DFT-PBEsol gives Ni1 Te1 [P6₃/mmc] (lattice fixed to that of PdTe) (remark: without LO-TO splitting) a top optical phonon of 108 cm⁻¹.

DFT-PBEsol gives Cu2 In2 S3 Se1 [C2] (remark: without LO-TO splitting) a top optical phonon of 310 cm⁻¹.